Formula	Space group	Case	Method	Remark	Surface energy [J/m2]	expt.
lead titanium oxide (Pb9TiO11)	No. 75	(110) surface	r2SCAN+rVV10	-	0.65	-
titanium aluminum nitride (Ti2AlN)	No. 194	(20-21) surface	r2SCAN	-	2.00	-
zinc telluride (ZnTe)	-	(001) surface, alt. termination	r2SCAN+rVV10	may be polar	1.55	ZnTe (F-43m): surface energy 0.56 J/m² ((110) face, fracture energy, fracture experiments)
Hf4ZnGa11	P4mm	(113) surface	r2SCAN	-	1.28	-
Pr5Eu	Cmmm	(010) surface	r2SCAN	-	0.70	-
Cs-Pb-Bi compound Cs2PbBi2	No. 12	(31-1) surface	r2SCAN+rVV10	-	0.29	-
melilite-type Sr2ZnGe2O7	-	(101) surface	r2SCAN	-	0.89	-
iron cobalt silicide (Fe3Co4Si)	No. 139	(116) surface	r2SCAN	-	2.68	-
Fe2NiB	Pnma	(010) surface	r2SCAN	-	2.58	-
Na2Al2O(BO3)2	P-31c	(0001) surface	r2SCAN	perhaps lowered by a distortion	1.15	-
K-Cu-Sn compound KCuSn3	No. 107	(114) surface	r2SCAN	-	0.50	-
hafnium rhenium oxide (Hf15ReO32)	No. 8	(10-1) surface	r2SCAN	may be polar	1.38	-
titanium tin antimonide (Ti12SnSb3)	No. 47	(100) surface	r2SCAN	-	1.67	-
I2 La2 Te1	No. 166	(0001) surface	r2SCAN+rVV10	-	0.10	-
B2 Fe1 Rh3 Ru2 Ti2	No. 55	(120) surface	r2SCAN	-	2.67	-
aluminum iridium oxide (Al2IrO6)	No. 136	(110) surface	r2SCAN+rVV10	-	1.25	-
C6H18B10O2	P-1	(001) surface	r2SCAN+rVV10	-	0.10	-
La-Pd-Cd compound LaPdCd2	No. 63	(131) surface	r2SCAN	-	1.01	-
vanadium chromium carbide (V2Cr2C3)	No. 12	(31-1) surface	r2SCAN	-	1.73	-
mercury zinc telluride (HgZn2Te3)	No. 9	(101) surface	r2SCAN	-	0.25	-
magnesium molybdenum nitride (Mg3MoN4)	No. 31	(010) surface	r2SCAN+rVV10	-	1.37	-
As1 Bi1 Ge1 Zn1	No. 160	(10-14) surface	r2SCAN+rVV10	-	0.35	-
silver gold oxide (AgAuO2)	No. 14	(111) surface	r2SCAN	-	0.96	-
chalcopyrite AgAlS2	-	(110) surface	r2SCAN	-	0.57	-